Calculated properties

When a Si vacancy near the interface of SiO2 on 4H-SiC(11-20) (2.3 Å into the 4H-SiC from interface 1) is calculated with r2SCAN (remark: one site in one model; one charge is only metastable; the same calculation in HSE06 missed its lab check), the transition level above valence band of 4H-SiC (-2/-3) is 2.70 eV.